crystal & symmetry & functional & site moments (Co) [μB] & site moments (O) [μB] \\
\hline
Li$_2$BaCoO$_4$ & I$\bar{4}$2m, No. 121 & r2SCAN+U & 3.01 & 0.37 \\